{"compound": "trigonal NaCu3S2", "space_group": "P-3m1", "method": "DFT (PBEsol)", "remark": "doubtful: two programs disagree under PBEsol", "frequency of the lowest Γ-point optical mode (negative values denote imaginary frequencies) [cm-1]": 54.61}